Computed values

| Formula | Space group | Case | Functional | Remark | Highest power factor over relaxation time (300 K) [×10¹⁰ W/(m K² s)] | Highest power factor over relaxation time (600 K) [×10¹⁰ W/(m K² s)] | Highest power factor over relaxation time (900 K) [×10¹⁰ W/(m K² s)] |
|---|---|---|---|---|---|---|---|
| scheelite LuNbO4 | I41/a | holes | HSE06+SOC | - | 25 | 45 | 49 |
| MgCdTe2 | R3m, #160 | n-type conduction | HSE06+SOC | - | 1.5 | 4.1 | 7.4 |
| rock-salt GaN | Fm-3m | holes | r2SCAN+SOC | The undoped crystal's own electrons and holes change the coefficient by 10 μV/K or more up to 10¹⁸ per cm³ at 900 K, and the second set's often at heavier doping and lower temperature too. Those values hang on the gap, and on giving electrons and holes the same relaxation time. r2SCAN usually makes a gap too narrow. HSE06 gives these bands a gap of 1.90 eV | 100 | 230 | 320 |
| CaAu2SnS4 | I222, #23 | n-type conduction | HSE06+SOC | - | 3.1 | 7.7 | 12 |
| AgZn2GaSe4 | Pm, #6 | holes | r2SCAN+SOC | The undoped crystal's own electrons and holes change the coefficient by 10 μV/K or more up to 10¹⁹ per cm³ at 300 K, up to 10²⁰ at 600 K and up to 10²⁰ at 900 K, and the second set's often at heavier doping and lower temperature too. Those values, of which some even have their sign reversed, hang on the gap, and on giving electrons and holes the same relaxation time. r2SCAN usually makes a gap too narrow. HSE06 gives these bands a gap of 0.53 eV | 5.0 | 13 | 21 |
| FeGeSe | P21/c | electrons | r2SCAN+SOC | The undoped crystal's own electrons and holes change the coefficient by 10 μV/K or more up to 10¹⁹ per cm³ at 600 K and up to 10²⁰ at 900 K, and the second set's often at heavier doping and lower temperature too. Those values hang on the gap, and on giving electrons and holes the same relaxation time. r2SCAN usually makes a gap too narrow | 12 | 24 | 30 |
| SrAg2GeSeS3 | P1, #1 | n-type conduction | HSE06+SOC | - | 3.1 | 14 | 29 |
| CsAl(NH2)4 | P4/n, #85 | holes | HSE06+SOC | The holes are so heavy that they may hop rather than move in bands, which the calculation assumes | 14 | 15 | 14 |